Calculated properties

Calculations on H_O in the TiN(001)/a-ZrO2/TiN(001) stack with 5.2 excess O per nm² (1.9 Å from the electrode's outer plane at interface 1, at a site bonded to 1 Ti + 2 Zr, 8.6×10¹³ per cm²) with LAK (remark: one site in one model; includes a wider rearrangement of the stack; only its sign was checked against measurements) yield a shift of the electron barrier (positive if the effective work function rises) of -0.15 eV.